Calculated properties

[RPBE] single iron adatom at a close-packed step of Ir(100) (remark: the same calculation in r2SCAN+rVV10 missed its lab check on barriers): energy barrier for adatom hops across the upper terrace = 0.913 eV, barrier to adatom hopping along the ascending step edge, on the lower terrace side = 0.735 eV, step-descent barrier by hopping, from the upper step edge = 1.141 eV, ES barrier for descent by hopping, E_saddle(step) − E_saddle(terrace) = 0.299 eV, step-descent barrier by exchange, from the upper step edge = 1.478 eV, saddle-point energy for step descent by exchange relative to the terrace-diffusion saddle point = 0.636 eV
[DFT (PBEsol)] single Ru adatom at a square-microfacet (A-type) step on Ru(0001) with Mn occupying every third site along its edge (remark: the same calculation in r2SCAN+rVV10 missed its lab check on barriers; a lower route may have been missed; the added element's arrangement is assumed): energy barrier for adatom hops across the upper terrace = 0.746 eV